Computed values

Q: What does harmonic transition-state theory on optB88-vdW//rev-vdW-DF2 give for the reaction Ir(EtCp)(CO)2* → Ir(EtCp)(CO)* + CO* on Ir(111) precovered with 7.4 O per nm² (1.61 nm² cell) (remark: the same calculation in rev-vdW-DF2 missed its lab check on clean surfaces' barriers; the saddle has no imaginary mode on a rigid slab; may be too fast, as any rise to the separated fragments isn't counted)?
A: The log10 of the forward rate constant in s⁻¹ at 200 °C is 7.8, the log10 of the forward rate constant in s⁻¹ at 300 °C is 8.7, the log10 of the forward rate constant in s⁻¹ at 400 °C is 9.3 and the decadic logarithm of the reactive sticking coefficient at 300 °C in the absence of blocking by the layer is 0.0.

Q: What does harmonic transition-state theory on r²SCAN+rVV10//rev-vdW-DF2 give for RhH(PF3)4(ads) → Rh(PF3)4(ads) + H(ads) on Rh(111) at a PF3 precoverage of 1.9 nm⁻² (1.57 nm² cell) (remark: the same calculation in rev-vdW-DF2 missed its lab check on clean surfaces' barriers; the slab's lower magnetic state isn't used; may be too fast, as any rise to the separated fragments isn't counted)?
A: The log10 of the forward rate constant in s⁻¹ at 200 °C is 12.1, the log10 of the forward rate constant in s⁻¹ at 300 °C is 12.3, the log10 of the forward rate constant in s⁻¹ at 400 °C is 12.4 and the decadic logarithm of the reactive sticking coefficient at 300 °C in the absence of blocking by the layer is 0.0.

Task: estimate the harmonic transition-state theory on r²SCAN+rVV10//rev-vdW-DF2 result for the reaction Mo(CH2CHCH2)4* → Mo(CH2CHCH2)3(CH2CHCH)* + H* on Mo(110) precovered with 11.4 H per nm² (1.75 nm² cell) (remark: the same calculation in rev-vdW-DF2 missed its lab check on clean surfaces' barriers; may be too fast, as any rise to the separated fragments isn't counted).
Answer: log10 of the forward rate constant in s⁻¹ at 200 °C 8.1, log10 of the forward rate constant in s⁻¹ at 300 °C 8.9 and log10 of the forward rate constant in s⁻¹ at 400 °C 9.4

Task: estimate the harmonic transition-state theory on optB88-vdW//rev-vdW-DF2 result for the reaction Ru(cymene)(tmm)* → Ru(cymene)* + tmm* on Ru(0001) precovered with 3.8 NH per nm² (1.59 nm² cell, cymene: p-cymene, tmm: trimethylenemethane) (remark: the same calculation in rev-vdW-DF2 missed its lab check on clean surfaces' barriers; the path may rise further; only an estimate, as no saddle converged; may be too fast, as any rise to the separated fragments isn't counted).
Answer: log10 of the forward rate constant in s⁻¹ at 200 °C -0.1, log10 of the forward rate constant in s⁻¹ at 300 °C 2.2, log10 of the forward rate constant in s⁻¹ at 400 °C 3.8 and decadic logarithm of the reactive sticking coefficient at 300 °C in the absence of blocking by the layer -7.9

Q: What does harmonic transition-state theory on optB88-vdW//rev-vdW-DF2 give for cleavage of fluorine from surface-bound AlCl2F, with AlCl2 and F both staying adsorbed, on NiAl(100) terminated by aluminum (remark: the same calculation in rev-vdW-DF2 missed its lab check on barriers)?
A: The log10 of the forward rate constant in s⁻¹ at 200 °C is 8.1, the log10 of the forward rate constant in s⁻¹ at 300 °C is 9.0, the log10 of the forward rate constant in s⁻¹ at 400 °C is 9.6, the log10 of the reverse rate constant in s⁻¹ at 300 °C, per site at unit coverages is 9.4 and the log10 of the fraction of gas-phase collisions with the surface that lead to reaction at 300 °C is 0.0.